Computed values

We ran PBE+D3(BJ) on a 2D slab of Ga4In2SeS5 in Cm, #8 (2L) (remark: doubtful) and found that its CBM depth below vacuum is 4.33 eV.
We ran r2SCAN+D3(BJ) on a sheet of I-Cu2WS4 in I-42m (1 layer) and found that its CBM depth below vacuum is 4.08 eV.
We ran DFT (PBEsol) on a SnGe4SeTe4(11-20) slab in R3m, #160 (film 6.3 angstroms in thickness) and found that its CBM depth below vacuum is 4.33 eV.
We ran HSE06@PBE on a 2D slab of BiSb3Se2Te4 in Cm, #8 (2L) (remark: doubtful) and found that its CBM depth below vacuum is 4.19 eV.
We ran RPBE on the (110) surface of NaAgO in F-43m (3.9 Å film) and found that its CBM depth below vacuum is 3.65 eV.
We ran HSEsol on a 2D slab of CdCl2 and found that its CBM depth below vacuum is 3.86 eV.
We ran DFT (PBEsol) on a Cd2SeTe(11-20) slab in P3m1, #156 (film 4.4 angstroms in thickness) and found that its CBM depth below vacuum is 3.33 eV.
When a (001) film of PbF2 (about 8 Å thick, with Sn for the outermost Pb) is calculated with DFT-LDA, the CBM depth below vacuum is 2.91 eV.
When a Ga3InAs4(010) slab in Cm, #8 (film 4.1 angstroms in thickness) is calculated with revTPSS, the CBM depth below vacuum is 3.63 eV.
When a 2D slab of β-GaSe in P63/mmc, #194 (thickness 1 layer) is calculated with MS2, the CBM depth below vacuum is 3.61 eV. Experiment gives GaSe (phase not stated) an electron affinity of 3.35 eV.
When a B4N3P(010) slab in Cm, #8 (film 6.8 angstroms in thickness) is calculated with DFT (PBE), the CBM depth below vacuum is 3.53 eV.
We ran PBE+D3(BJ) on a Mg3SSe2(100) slab in I-4m2, #119 (film 8.3 angstroms in thickness) and found that its CBM depth below vacuum is 3.44 eV.
We ran vdW-DF-cx on a sheet of AlNbN2Br2 in Pm (1 layer) (remark: doubtful) and found that its CBM depth below vacuum is 4.53 eV.
We ran DFT (PBEsol) on a 2D slab of SnTiZrHfS8 and found that its CBM depth below vacuum is 5.66 eV.
When the (11-20) surface of ferroelectric LiTaO3 in R3c (5.1 Å film) is calculated with DFT (PBE), the CBM depth below vacuum is 2.46 eV.
We ran PBE+D3(BJ) on a 2D slab of ScInTe3 in Cm, #8 (thickness 1 layer) (remark: doubtful) and found that its CBM depth below vacuum is 4.73 eV.